Within r2SCAN meta-GGA, hexagonal HfBe5 [P6/mmm] is found to have an EFG tensor eigenvalue V_zz for Hf of 4.45 ×10²¹ V/m², an EFG asymmetry parameter η at the Hf site of 0.00, an absolute value of the nuclear quadrupole coupling constant of hafnium of 363 MHz and a position of the highest-frequency peak in the hafnium NQR spectrum of 77.8 MHz. Within r2SCAN meta-GGA, cubic HfFe4Sb [F-43m] is found to have an EFG tensor eigenvalue V_zz for Hf of 0.00 ×10²¹ V/m², an EFG tensor eigenvalue V_zz for Fe of -9.85 ×10²¹ V/m², an EFG asymmetry parameter η at the Fe site of 0.00 and an EFG tensor eigenvalue V_zz for Sb of 0.00 ×10²¹ V/m².